| Crystal | Symmetry | System | Theory | Remark | Result |
|---|---|---|---|---|---|
| adsorbed Au cluster of size n = 2 on Rh(111) | - | lowest flat-lying form | PBEsol | - | r_min(Au-Au) within the cluster 2.74 Å; shortest distance to a surface Rh atom 2.65 Å; overall charge state of the cluster from Bader charge analysis -0.27 e; net Hirshfeld spin moment of the cluster 0.0 μ_B; cluster/support interaction energy with the isolated cluster kept at its adsorbed geometry (positive for attraction) 4.64 eV |
| Ru | P63/mmc | step along [0001] on the (10-10) surface, unreconstructed, terrace ending in a close pair of planes, one layer high, from the vicinal (3-1-20) surface with terraces 6.7 Å wide, lowest-energy edge termination in PBEsol, whose least coordinated atom is Ru with 7 neighbours | PBEsol | the same calculation in r2SCAN+rVV10 missed its lab check | step energy per repeat unit along the edge 1126 meV; ledge energy per unit length 265.9 meV/Å |
| gas-phase dissociative electron attachment e⁻ + SiH2(NHtBu)2 → SiH2(NHtBu) + NHtBu⁻ | - | - | PBE0-D3(BJ)//ωB97X-D3(BJ) | not checked against measurements | reaction threshold energy from thermochemistry at 0 K 3.47 eV |
| gas-phase reaction ZnCl(NEtMe) → ZnCl(NHMe) + C2H4 | - | - | transition-state theory on PBE0-D3(BJ) | not checked against measurements | log10 of the high-pressure-limit rate constant in s⁻¹ at 200 °C -15.9; log10 of the high-pressure-limit rate constant in s⁻¹ at 300 °C -10.8; log10 of the high-pressure-limit rate constant in s⁻¹ at 400 °C -7.2 |
| wurtzite GaN alloyed with Li and Nb at 8.33% and 8.33% of the cation sites, respectively | - | stress-free, one quasi-random Ga40Li4Nb4N48 cell, uniform polarization reversal through the layered hexagonal structure | r2SCAN+rVV10 | - | VTS per cation 22.47 Å³; c/a ratio in the transition-state geometry 1.406; calculated bandgap (at the transition state) 0.99 eV |
| In in place of one Ni atom in the top plane of the ferromagnetic Ni(111) surface | - | - | rev-vdW-DF2 | this method missed its lab check on pure metals | substitution energy ΔE_sub (In source: InH₃ gas minus 3/2 H₂, Ni sink: bulk ferromagnetic Ni) -3.35 eV; segregation energy relative to the equivalent site 4.0 Å below the surface (negative if this site is favored) -1.63 eV |
| the 180° domain wall on (11-20) in wurtzite Al0.833Ga0.167N | - | the armchair inversion boundary, one random arrangement of 240 sites | LDA on r2SCAN+rVV10 geometries | not checked against measurements | wall energy 324 mJ/m²; average activation energy per unit wall area for moving a flat domain wall by one step 310 mJ/m² |
| lone titanium (Ti) atom on free-standing pristine monolayer 1H-MoS₂, lattice stretched 4% in both in-plane directions | - | - | HSE06+rVV10 on r2SCAN+rVV10 geometries | the same calculation in r2SCAN+rVV10 missed its lab check; may not be converged | binding energy at the most stable site, relative to the free atom (positive = bound) 3.13 eV; relative energy of the permeation transition state (reference: isolated atom) -2.37 eV |